First-principles data

| Crystal | Space group | System | Theory | Remark | Computed widest gap in the density of states around EF [eV] | Computed HOMO-LUMO energy gap ΔEHL [eV] |
|---|---|---|---|---|---|---|
| In3Ga5Se4S4 | P3m1 | arsenic atom occupying a selenium lattice site (As_Se) (site 2 of 4), 1 of 12 replaced | MS1 | doubtful: the moment doesn't fit the electron count, so bands are partly filled on this k-mesh | 0.657 | 0.000 |